Calculated properties

1. clean (110) surface of molybdenum, Mo(CO)6 adsorbed on a full inhibitor layer of butanal (bound by butanal → C4H7O* + ½ H2; 5.9 per nm²), less one molecule per cell,, 1.54 nm² periodic slab model: optB88-vdW//r2SCAN+rVV10 (remark: not checked against measurements) energy change on adsorption of the intact molecule (negative if bound) -0.55 eV